formula, system, method, remark, "electrostatic potential offset of layer 2 relative to layer 1 (averaged over each layer's atoms, layers labelled from the bottom) [mV]", "electrostatic potential offset of layer 3 relative to layer 2 (averaged over each layer's atoms, layers labelled from the bottom) [mV]", "electrostatic potential offset of layer 4 relative to layer 3 (averaged over each layer's atoms, layers labelled from the bottom) [mV]"
AbbA–BccB–CbbC–BccB-stacked 4L GaSe, "stacking notation starts at the bottom, capitals mark anions", rev-vdW-DF2 with spin-orbit coupling, not checked against measurements, -13.7, -0.3, -11.5